DFT results

tetragonal La$_2$MnZnN (P4/mmm)
functional: PBEsol
bulk modulus: 84 GPa

orthorhombic K$_2$NaI$_2$Br (Immm)
functional: vdW-DF
bulk modulus: 16 GPa

hexagonal Ta$_2$Mo$_3$N$_5$ (P$\bar{6}$m2)
functional: PET-OMat-S (machine-learned potential)
bulk modulus: 352 GPa

trigonal YAgSe$_2$ (P3m1)
functional: PET-MAD-S 1.6+D3(BJ) (machine-learned potential)
bulk modulus: 57 GPa

rhombohedral NaTlSe$_2$ (R$\bar{3}$m)
functional: PBEsol
bulk modulus: 37 GPa

orthorhombic ordered Ga$_{0.2}$In$_{0.8}$P$_{0.4}$As$_{0.6}$ (Imm2)
functional: PBEsol
bulk modulus: 62 GPa

rhombohedral SrAu$_2$In (R$\bar{3}$m)
functional: SevenNet-0 (machine-learned potential)
bulk modulus: 49 GPa

triclinic TiNi$_2$Al$_9$ (P$\bar{1}$)
functional: PBEsol
bulk modulus: 109 GPa

tetragonal GdCuMnGe$_2$ (I$\bar{4}$m2)
functional: PBEsol
bulk modulus: 106 GPa

GaAl2B2Sb5 (R3m)
functional: PBEsol
bulk modulus: 64 GPa

monoclinic CaGeSe$_2$ (Pm)
functional: PBEsol
bulk modulus: 44 GPa

orthorhombic ordered YSi$_{0.5}$Ge$_{1.5}$ (C222$_1$)
functional: PBEsol
bulk modulus: 80 GPa